First-principles data

At the PBE level, Sn3SiGe4 in P-43m shows a K_0 of 51 GPa.
At the HSE06@PBE level, a sheet of CaH2O2 in P-3m1 (1 layer) shows a CBM depth below vacuum of 0.99 eV.
According to HSE06@PBE, rhombohedral PbSnSTe in R3m, #160 has a calculated bandgap energy of 0.50 eV.
According to r²SCAN, a neutral Si-on-Ni antisite defect (site 2 of 3) in monoclinic PtNi₃Si₄ in Pm, #6 (32-atom cell) has a near-Fermi-level density of states (DOS, window half-width ≈ 0.4 eV) of 0.294 states/eV per atom.